Task: estimate the optB88-vdW//rev-vdW-DF2 result for RhCl(CO)₂ on the mixed aluminum/rhodium-terminated RhAl (110) surface (remark: the same calculation in rev-vdW-DF2 missed its lab check on binding energies; some starts fell apart, so it may be short-lived).
Answer: Gibbs free energy change on adsorption (harmonic) at 200 °C and 10 Pa -1.87 eV, Gibbs free energy change on adsorption (harmonic) at 300 °C and 10 Pa -1.58 eV and Gibbs free energy change on adsorption (harmonic) at 400 °C and 10 Pa -1.29 eV

Q: What does optB88-vdW//rev-vdW-DF2 give for SiBr₂/Mo₅Si₃(110) (Si-terminated) (remark: the same calculation in rev-vdW-DF2 missed its lab check on binding energies)?
A: The Gibbs free energy change on adsorption (harmonic) at 200 °C and 10 Pa is -1.29 eV, the Gibbs free energy change on adsorption (harmonic) at 300 °C and 10 Pa is -1.03 eV and the Gibbs free energy change on adsorption (harmonic) at 400 °C and 10 Pa is -0.77 eV.

Task: estimate the rev-vdW-DF2 result for SiCl₃I/NiSi₂(111) (Si-terminated) (remark: this method missed its lab check on binding energies).
Answer: Gibbs free energy change on adsorption (harmonic) at 200 °C and 10 Pa 0.79 eV, Gibbs free energy change on adsorption (harmonic) at 300 °C and 10 Pa 1.04 eV and Gibbs free energy change on adsorption (harmonic) at 400 °C and 10 Pa 1.29 eV

Task: estimate the rev-vdW-DF2 result for Al(N(CH3)2)2(CH3) adsorbed on Al-terminated Al3Ti(110) (remark: this method missed its lab check on binding energies).
Answer: Gibbs free energy change on adsorption (harmonic) at 200 °C and 10 Pa -0.97 eV, Gibbs free energy change on adsorption (harmonic) at 300 °C and 10 Pa -0.63 eV and Gibbs free energy change on adsorption (harmonic) at 400 °C and 10 Pa -0.30 eV

Task: estimate the optB88-vdW//rev-vdW-DF2 result for adsorbed AlH₂F on Mo(110) (remark: the same calculation in rev-vdW-DF2 missed its lab check on binding energies; some starts fell apart, so it may be short-lived).
Answer: Gibbs free energy change on adsorption (harmonic) at 200 °C and 10 Pa -1.67 eV, Gibbs free energy change on adsorption (harmonic) at 300 °C and 10 Pa -1.43 eV and Gibbs free energy change on adsorption (harmonic) at 400 °C and 10 Pa -1.18 eV

Q: What does RPBE//rev-vdW-DF2 give for adsorbed CH₃NCO on Ru(10-11) (remark: the same calculation in rev-vdW-DF2 missed its lab check on binding energies)?
A: The Gibbs free energy change on adsorption (harmonic) at 200 °C and 10 Pa is 0.30 eV, the Gibbs free energy change on adsorption (harmonic) at 300 °C and 10 Pa is 0.58 eV and the Gibbs free energy change on adsorption (harmonic) at 400 °C and 10 Pa is 0.86 eV.

Q: What does rev-vdW-DF2 give for adsorbed N₂O on Co(0001) (remark: this method missed its lab check on binding energies; some starts fell apart, so it may be short-lived)?
A: The Gibbs free energy change on adsorption (harmonic) at 200 °C and 10 Pa is 0.34 eV, the Gibbs free energy change on adsorption (harmonic) at 300 °C and 10 Pa is 0.59 eV and the Gibbs free energy change on adsorption (harmonic) at 400 °C and 10 Pa is 0.83 eV.

Q: What does optB88-vdW//rev-vdW-DF2 give for SiI3N(C(CH3)(NCH3))(CH3) adsorbed on Si-terminated IrSi(011) (axes b < a < c) (remark: the same calculation in rev-vdW-DF2 missed its lab check on binding energies; a lower, chelated state may have been missed)?
A: The Gibbs free energy change on adsorption (harmonic) at 200 °C and 10 Pa is 0.03 eV, the Gibbs free energy change on adsorption (harmonic) at 300 °C and 10 Pa is 0.37 eV and the Gibbs free energy change on adsorption (harmonic) at 400 °C and 10 Pa is 0.70 eV.

Q: What does optB88-vdW//rev-vdW-DF2 give for AlBrI2 adsorbed on Al-terminated γ-TiAl(110) (remark: the same calculation in rev-vdW-DF2 missed its lab check on binding energies; some starts fell apart, so it may be short-lived)?
A: The Gibbs free energy change on adsorption (harmonic) at 200 °C and 10 Pa is -0.85 eV, the Gibbs free energy change on adsorption (harmonic) at 300 °C and 10 Pa is -0.58 eV and the Gibbs free energy change on adsorption (harmonic) at 400 °C and 10 Pa is -0.31 eV.

Task: estimate the rev-vdW-DF2 result for Al(N(CH₃)₂)2I on the Al termination of Al₃Ta(110) (remark: this method missed its lab check on binding energies).
Answer: Gibbs free energy change on adsorption (harmonic) at 200 °C and 10 Pa -1.59 eV, Gibbs free energy change on adsorption (harmonic) at 300 °C and 10 Pa -1.26 eV and Gibbs free energy change on adsorption (harmonic) at 400 °C and 10 Pa -0.94 eV

Task: estimate the optB88-vdW//rev-vdW-DF2 result for AlH₂(CH₂CHCH₂) on the mixed aluminum/iridium-terminated IrAl (110) surface (remark: the same calculation in rev-vdW-DF2 missed its lab check on binding energies; a bond is so stretched that an adsorbate may be little more than its pieces).
Answer: Gibbs free energy change on adsorption (harmonic) at 200 °C and 10 Pa -2.24 eV, Gibbs free energy change on adsorption (harmonic) at 300 °C and 10 Pa -1.98 eV and Gibbs free energy change on adsorption (harmonic) at 400 °C and 10 Pa -1.72 eV

Q: What does rev-vdW-DF2 give for MoO₂Cl₂ bound to the silicon-terminated (10-11) face of hexagonal-phase MoSi₂ (remark: this method missed its lab check on binding energies)?
A: The Gibbs free energy change on adsorption (harmonic) at 200 °C and 10 Pa is -1.87 eV, the Gibbs free energy change on adsorption (harmonic) at 300 °C and 10 Pa is -1.59 eV and the Gibbs free energy change on adsorption (harmonic) at 400 °C and 10 Pa is -1.30 eV.